First-principles data

Crystal	Space group	System	Functional	Remark	Result
single Re adatom on the Ag(111) surface	-	-	transition-state theory on r2SCAN+rVV10	this method missed its lab check on barriers; only a scale, as the barrier is under 3 kT	hop frequency per pathway in the easiest direction at 25 °C 1.5e+11 s⁻¹; hop frequency per pathway in the easiest direction at 100 °C 2.3e+11 s⁻¹; hop frequency per pathway in the easiest direction at 250 °C 3.5e+11 s⁻¹; hop frequency per pathway in the easiest direction at 400 °C 4.5e+11 s⁻¹
reaction Al(N(CH3)2)2(dmap)* → Al(N(CH3)2)2* + dmap* on Al-terminated Ni2Al3(10-11)	-	dmap: 1-dimethylamino-2-propoxide	harmonic transition-state theory on rev-vdW-DF2	this method missed its lab check on barriers; the barrier may be too low, as DFT didn't follow the whole path	log10(k$_f$/s⁻¹) at 200 °C 7.1; log10(k$_f$/s⁻¹) at 300 °C 8.2; log10(k$_f$/s⁻¹) at 400 °C 8.9; log10 k$_b$ (s⁻¹ per site, unit coverages) at 300 °C 7.1; log10 of the reaction probability per incident gas molecule at 300 °C 0.0
amorphous In-Ga oxide (In:Ga = 2:1)	-	Ga atom (bonded to 4 O; to 5 O without the defect; 3.24 Å from the defect) at an O vacancy holding one H (charge -1; as H on metal; the missing O was bonded to 2 In and 2 Ga; nearest metals In at 1.9 Å, Ga at 2.1 Å, In at 2.2 Å, Ga at 2.3 Å and Ga at 3.4 Å)	r²SCAN	not checked against measurements; a learned potential made the glass; it may ionize in a larger cell; metals trap two of the electrons, and in HSE06 such forms are almost never as stable as charge +1; includes a lasting rearrangement of the glass; without the cell's charged background, about 0.2 eV higher per unit of positive charge; with the core hole its sign may differ	initial-state Ga 1s core-level binding energy shift relative to the Ga average in the defect-free film 0.00 eV; Ga 1s BE shift (initial state only, same atom, defective minus pristine) -0.48 eV
solid-phase Cu$_4$(C$_3$H$_9$O$_3$P)$_4$(O$_2$CCF$_3$)$_4$ (with C$_3$H$_9$O$_3$P given by the SMILES COP(OC)OC)	-	disordered molecular crystal modeled as ordered, space group P$\bar{1}$, 2 formula units in the primitive cell	rev-vdW-DF2	this method missed its lab check on differences between like compounds; melting and decomposition are ignored; this method overstates metal-organics' vapor pressures, on average over tenfold; this functional's sublimation energies depend on the pseudopotentials	vapour pressure at 125 °C expressed as log₁₀(p/Pa) 0.0
a shorted capacitor of polar (Pca21) HfO2 (111) between Ru(0001) electrodes	-	6 cation planes thick, hcp Ru strained to fit the film, abrupt single-domain model, polarization counted from cubic fluorite, with 1/2 O removed and 1/2 F added for each outermost cation at its top interface, polarized toward the top interface	TASK on r2SCAN+rVV10 geometries	not checked against measurements	shift in the top-electrode electron injection barrier, referenced to the stoichiometric interface -0.11 eV
amorphous multicomponent oxide with In, Ga and Zn cations in a mole ratio of 1:1:2	-	O atom (bonded to 1 In and 3 Zn at 1.90 to 2.58 Å), defect-free, melt-quenched sample 7	r²SCAN	such values missed their lab check; a learned potential made the glass	¹⁷O QCC (C_Q) 1.77 MHz; quadrupolar asymmetry parameter η$_Q$ 0.17
ScAl$_7$N$_8$	Cm	substitutional Sr on the Al site, ordered compound, not a random alloy, Wyckoff site 2a, 4 × N at d$_{avg}$ = 1.91 Å	HSE	this charge state isn't settled	shortest Sr–N separation, defect charge -1 2.30 Å; Sr dopant offset from the lattice site at q = -1 0.05 Å
amorphous multicomponent oxide with In, Ga and Zn cations in a mole ratio of 4:1:1	-	hydroxyl's O at interstitial H (charge +1)	LAK ΔSCF on r2SCAN geometries	a learned potential made the glass; without the cell's charged background, about 0.2 eV higher per unit of positive charge; some sites aren't minima in HSE06; some sites include a lasting rearrangement of the glass	mean O 1s core-level binding-energy shift over the 11 sites bonded to 3 In (relative to the O mean in the defect-free film) 1.80 eV
monoclinic HfO2	P21/c	Ba on Hf's site next to a vacancy of O, charge -1, spin 1/2, on the O site with 3 Hf at a mean 2.08 Å, about C1 symmetry, nucleus: O with 4 Hf at 2.17 to 2.27 Å, 2.19 Å from the atom with the most spin	PBEsol on HSE06 geometries	-	isotropic hyperfine parameter a for ¹⁷O -22.1 MHz; ¹⁷O anisotropic HFCC A$_{aniso}$ (A∥ = A$_{iso}$ + 2A_aniso) -5.49 MHz; quadrupolar coupling constant χ of oxygen-17 0.50 MHz; spin-up minus spin-down electron count in the atom's Voronoi cell 0.093 electrons
amorphous In-Ga-Zn oxide (In:Ga:Zn = 3:1:2)	-	O atom (bonded to 1 In, 1 Ga and 2 Zn; 3.32 Å from the defect) at an O vacancy holding one H (charge +1; as H on metal; the missing O was bonded to 1 In and 2 Zn; nearest metals Zn at 1.9 Å, Zn at 2.0 Å, In at 2.1 Å, In at 3.3 Å and Ga at 3.4 Å)	r²SCAN	such values missed their lab check; a learned potential made the glass	¹⁷O QCC (C_Q) 1.68 MHz; quadrupolar asymmetry parameter η$_Q$ 0.38
bare Mo(110) slab	-	Si atom (bonded to 3 O and C) of intact adsorbed (3-aminopropyl)triethoxysilane, adsorbed at an areal density of 0.65/nm²	RPBE ΔSCF on r2SCAN+rVV10 geometries	its lab check passed, but had no case like this	Si 2p3/2 binding energy (referenced to the Fermi level, calibrated to one measured line) 102.52 eV
gas-phase ligand exchange between SiF$_4$ and BCl$_3$ to form SiClF$_3$ and BCl$_2$F	-	-	r2SCAN-D4//ωB97X-D3(BJ)	not checked against measurements	singlet TS enthalpy relative to isolated reactants (T = 298 K) 107.4 kJ mol⁻¹
a-Ga-Zn-O (cation ratio Ga:Zn = 1:5)	-	O atom (of a hydroxyl; neighbours Zn at 1.99 Å (which has 4 O), Zn at 2.09 Å (4 O), Zn at 2.10 Å (4 O); H at 0.968 Å; 0.97 Å from the defect) at interstitial H (charge +1; as a hydroxyl; nearest metals Zn at 2.4 Å, Zn at 2.6 Å, Zn at 2.6 Å, Zn at 3.0 Å and Ga at 3.0 Å)	LAK with a full core hole on r2SCAN geometries	such values missed their lab check; a learned potential made the glass	defect-induced shift of the same atom's O K-edge onset 1.40 eV; O K-edge XANES centroid shift (same atom, with defect minus without) 0.59 eV
GaN	P6$_3$mc	lithium on the gallium sublattice at a threading edge dislocation with b = 1/3⟨11-20⟩, Burgers vector 1/3⟨11-20⟩, line along [0001], glide plane (1-100), core structure: 5/7 ring, one defect per 10.4 Å of line	dielectric-dependent r2SCAN hybrid on r2SCAN geometries	the same calculation in r2SCAN missed its lab check in Si	binding energy of the defect to the dislocation, positive for attraction, Fermi level 51% of the way from VBM to CBM, charge state 0 at the core vs -2 in the bulk 2.85 eV
CH$_2$CCCCH(ads) → CH$_2$CCC(ads) + CH(ads) on mixed-terminated (Co/Si) CoSi$_2$(110)	-	-	RPBE//rev-vdW-DF2	not checked against measurements	reaction energy with each species adsorbed separately 0.09 eV
W_6 cluster supported on bare rutile TiO$_2$(110)	-	lowest-energy structure found, unreacted with the surface	rev-vdW-DF2	the same calculation in r2SCAN+rVV10 missed its lab check; rests on an intact structure that is metastable against reacting with the surface; depends on the slab's thickness	binding energy per atom relative to isolated adatoms (positive = bound) 1.97 eV; adatom detachment energy (one atom, final state an isolated adatom) 2.09 eV; fragmentation energy into adsorbed clusters of 4 and 2 atoms 3.90 eV; fragmentation energy into adsorbed clusters of 3 and 3 atoms 4.37 eV
ZnSe	F$\bar{4}$3m	Cu_Zn at the Se core of the 30° Shockley partial dislocation, Burgers vector 1/6⟨112⟩, line direction ⟨110⟩, glide plane (111), lowest-energy core found, one defect per 16.0 Å of line	r²SCAN	this method missed its lab check in Si; the core shifts or is rebuilt, so it depends on the defects' spacing; includes the potential of a charged line, which depends on the cell	defect–dislocation interaction energy, attraction counted as positive, Fermi energy 0.59 eV above the valence band edge 0.56 eV; defect–dislocation interaction energy, attraction counted as positive, Fermi energy 1.77 eV above the valence band edge -0.22 eV
reaction of Al(C$_2$H$_5$)$_2$(OH) with H$_2$O to form Al(C$_2$H$_5$)(OH)$_2$ and C$_2$H$_6$ in the gas phase	-	-	CCSD(T)//ωB97X-D3(BJ)	-	heat of reaction ΔH at 298 K -151.5 kJ mol⁻¹
a-In-Ga-O (cation ratio In:Ga = 1:1)	-	O atom (bonded to 2 In and 2 Ga at 1.84 to 2.53 Å), defect-free, melt-quenched sample 7	r²SCAN	such values missed their lab check; a learned potential made the glass	¹⁷O QCC (C_Q) -3.67 MHz; quadrupolar asymmetry parameter η$_Q$ 0.68
O-site N near the a-HfO$_2$/a-In$_2$O$_3$ interface	-	0.6 Å deep in a-In$_2$O$_3$, measured from interface 1	HISS	one site in one model; a metastable level in HSE06; the glass itself may hold the carrier; includes a wider rearrangement of the stack; an unsure charge correction; the same calculation in HSE06 missed its lab check	(+5/+4) charge transition level above the a-In$_2$O$_3$ VBM 2.93 eV
cubic In$_2$O$_3$	-	substitutional Cd on the In site, charge +1, spin 1, on the In site with 6 O at a mean 2.19 Å, about C2 symmetry, nucleus: O with 3 In at 2.19 to 2.29 Å and 1 Cd at 2.36 Å, with the most spin, mean of 2 alike	HSE	a lower, rearranged state exists	oxygen-17 hyperfine interaction tensor eigenvalue closest to zero 29.3 MHz; ¹⁷O HFC principal value A$_{ii}$ (second largest in magnitude) 29.5 MHz; principal component of A(¹⁷O) with the largest absolute value -117 MHz; core-polarization contribution to the ¹⁷O isotropic hyperfine coupling constant 42.6 MHz
HfZrO$_4$	Pc	C–Al defect pair (C$_{\mathrm{O}}$–Al$_{\mathrm{Hf}}$), polar orthorhombic phase, Hf and Zr in alternate (001) planes, charge 0, spin 1/2, on the O site with 2 Hf and 1 Zr at a mean 2.11 Å, about C1 symmetry, nucleus: O with 2 Zr at 2.03 to 2.15 Å and 1 Hf at 2.07 Å, 2.74 Å from the atom with the most spin	HSE	-	isotropic hyperfine parameter a for ¹⁷O -10.7 MHz; ¹⁷O anisotropic HFCC A$_{aniso}$ (A∥ = A$_{iso}$ + 2A_aniso) -4.45 MHz; quadrupolar coupling constant χ of oxygen-17 1.46 MHz; electric field gradient asymmetry parameter 0.37; spin-up minus spin-down electron count in the atom's Voronoi cell 0.029 electrons; s-orbital spin population in the atom's PAW sphere 0.001 electrons
clean monoclinic ZrO$_2$(001)	-	ordered monolayer of the amine C8H19N (R-NH2 → RNH2*, R = octyl), 2.48 molecules per square nanometre, with 2 in the computational cell	rev-vdW-DF2	this kind of calculation missed its lab check; such tilts were far too large; includes a rearrangement of the surface	mean θ$_{tilt}$ (tail axis to surface normal) 64.5 °
gas-phase abstraction Rh(MeCp)(chd) + NH2 → Rh(cyclo[CH2CHCHCHCHCH])(MeCp) + NH3	-	chd: 1,3-cyclohexadiene	transition-state theory with Eckart tunneling on ωB97M-V//ωB97X-D3(BJ)	not checked against measurements; overstated, as the saddle lies below the reactants	decadic logarithm of the reaction rate constant in cm³ per molecule per second at 100 °C in the high-pressure limit -13.8; decadic logarithm of the reaction rate constant in cm³ per molecule per second at 200 °C in the high-pressure limit -13.7; decadic logarithm of the reaction rate constant in cm³ per molecule per second at 300 °C in the high-pressure limit -13.6; decadic logarithm of the reaction rate constant in cm³ per molecule per second at 400 °C in the high-pressure limit -13.5